Calculated properties

Calculations on Y$_2$CI$_2$ in R-3m with vdW-DF2 yield a hole mass (harmonic mean over directions) of 0.461 m_e. Calculations on BaCdTiSe4 in P21/m with PBEsol yield a hole mass (harmonic mean over directions) of 0.892 m_e. Calculations on SbAs$_3$Se$_8$ in Cm with LDA yield a hole mass (harmonic mean over directions) of 0.242 m_e. Calculations on TiSnSi2O8 in Pmmm with PBEsol yield a hole mass (harmonic mean over directions) of 1.729 m_e, a shear modulus (Hill average) of 124.4 GPa, a Young's modulus (Hill average) of 317.6 GPa, a highest zone-centre vibration of the computed cell of 904.6 cm⁻¹, a Poisson's ratio (Hill average) of 0.276 and a longitudinal speed of sound in a polycrystal of 8.960 km/s.